Calculated properties

LC-ωPBE + transition-state theory with a kT/h prefactor predicts that a Si dangling bond (backed by two O and one Si) near the interface of SiO2 on Si(110) (1.4 Å into the amorphous SiO2 from interface 1, total charge 0, reaction: Si• + HF → Si-F + H) (remark: one path at one site in one model; the released atom ends up bonded, not free; more than one step, with one saddle converged; not checked against measurements) has a log10 of the zero-point-corrected forward rate per second (at 125 °C) of 7.1, a log10 of the zero-point-corrected forward rate per second (at 400 °C) of 9.7, a log10 of the zero-point-corrected reverse rate per second (at 125 °C) of -7.6 and a log10 of the zero-point-corrected reverse rate per second (at 400 °C) of 1.0. r2SCAN + transition-state theory with a kT/h prefactor gives a Si dangling bond (backed by two C and one N) near the interface of nitrided SiO2 on 4H-SiC(11-20) (0.6 Å into the 4H-SiC from interface 2, total charge 0, reaction: Si-H → bare Si + H on a nearby anion) (remark: one path at one site in one model; the same calculation in HSE06 missed its lab check) a log10 of the zero-point-corrected forward rate per second (at 125 °C) of -27.1, a log10 of the zero-point-corrected forward rate per second (at 400 °C) of -10.5, a log10 of the zero-point-corrected reverse rate per second (at 125 °C) of -2.6 and a log10 of the zero-point-corrected reverse rate per second (at 400 °C) of 3.9.